First-principles data

formula & symmetry & system & functional & remark & P$_{min}$ (q = 0), lowest principal value of the elastic dipole tensor P$_{ij}$ (P > 0 for expansion) [eV] & middle principal value of the elastic dipole tensor P$_{ij}$ at q = 0 (positive = expands the crystal) [eV] & largest principal value of the elastic dipole tensor in charge state 0 (positive for lattice expansion) [eV] \\
\hline
4H-carborundum & #186 & native carbon interstitial neighboring an interstitial oxygen atom ($\mathrm{C_{i}}$–$\mathrm{O_{i}}$), most stable geometry for each charge state & HSE06 hybrid DFT & not checked against measurements & 10.2 & 16.7 & 50.1 \\